* V12CuB36 in P2/m, no spin: r²SCAN formation energy -0.48 eV atom⁻¹